a-HfO2 functionalized with OH at 6.7 groups/nm², surface Hf atom (bonded to 6 O, and to Cl of the adsorbate; 3.1 Å below the adsorbate-free surface's top heavy atom) beside the adsorbed product of the step O-H* + O-HfCl3* → (O)2HfCl2* + HCl (earlier: HfCl4 binds at O-H and loses Cl as HCl), coverage 0.84 per nm² by r2SCAN ΔSCF on r2SCAN+rVV10 geometries (remark: its lab check passed, but had no case like this; one small patch, and a learned potential made the glass; the product may have lower forms; less sure for a transition metal in a compound) -> ΔE_B(Hf 4f7/2) relative to the substrate line 0.42 eV, initial-state component of the Hf 4f7/2 binding energy shift with respect to the substrate line 0.37 eV, screening component of the substrate-referenced hafnium 4f7/2 binding-energy shift 0.05 eV